loss of one H atom from adsorbed Mo(CH₂CHCHCH₂)₃ to the Mo(110) surface, leaving Mo(CH₂CHCHCH₂)₂(CH₂CHCCH₂)* and H*, at an oxygen precoverage of 11.4 atoms per nm², supercell area of 1.75 nm² | optB88-vdW//rev-vdW-DF2 (remark: the same calculation in rev-vdW-DF2 missed its lab check on clean surfaces' barriers; the layer has a lower arrangement that the search missed; the barrier may be far too high, as the path may not begin at the reactant's lowest pose; the layer rearranges into a higher form than its reference, and a lower one may exist; any barrier to entering the layer is left out) | energy of the transition state relative to the gas-phase reactant: -0.67 eV